Y2CoAg in P4/mmm / PET-OMat-S (machine-learned potential) / cell volume per atom: 21.5 Å³/atom